First-principles data

Compound; Space group; System; Method; Remark; Result
MgTiN2; R-3m, No. 166; 1.5 GPa; r²SCAN; -; volume 9.7 Å³ per atom
Mg2Rh3In; Cmmm, No. 65; -2.25% [100] uniaxial strain, lateral dimensions fixed; PET-OMat-S (machine-learned potential); without LO-TO splitting; top optical phonon 309 cm⁻¹
RuNiAgAl2; I4mm; -; r2SCAN+rVV10; -; volume 13.5 Å³ per atom
Ti6MoAlC4; P-6m2; -; GGA-PBEsol; -; density of states within about 0.4 eV of the Fermi level 0.482 states/eV per atom
In5AlAs6; P-4m2, No. 115; -; GGA-PBEsol; -; volume 27.2 Å³ per atom
Ca2ZnGa; Fm-3m, No. 225; -; r²SCAN; -; energy of formation -0.37 eV per atom
TiMoGeSi3; C2, No. 5; -; HSE; doubtful: it includes the strain energy of another functional's geometry; energy of formation -0.45 eV per atom
Fr2S3; Cmc21; -; DD-r2SCANH; -; theoretical band gap 3.46 eV
CsRbKSb; F-43m, No. 216; -; PET-OMat-S+D3(BJ) (machine-learned potential); -; "shear modulus (Hill average) 8.28 GPa; Young's modulus (Hill average) 20.77 GPa; elastic constant C11 20.80 GPa; elastic constant C12 10.67 GPa; elastic constant C44 11.52 GPa; Poisson's ratio (Hill average) 0.254"
ZrTi2AgN; P4/mmm; -; r²SCAN; -; density of states within about 0.4 eV of the Fermi level 0.739 states/eV per atom
WCrSi2C4; P3m1, No. 156; -; r²SCAN; -; lowest optical phonon at the zone centre (negative if imaginary) 77.66 cm⁻¹
NH4At; Imm2, No. 44; -; HSE; -; theoretical smallest direct gap 3.895 eV